Calculated properties

## cubic spinel In2ZnS4, Mg_In
r2SCAN with HSE06 band edges results
remark: further charges may be stable
unpaired electrons (charge 0): 1
unpaired electrons (charge -1): 0.00

## La4Zr3O12 in P1, Ni on Zr's site, site 1a at 0.84 0.7 0.46
r2SCAN with HSE06 band edges results
unpaired electrons (charge +4): 2
unpaired electrons (charge +3): 1
unpaired electrons (charge +1): 1
unpaired electrons (charge 0): 0.00
unpaired electrons (charge -1): 1
unpaired electrons (charge -2): 2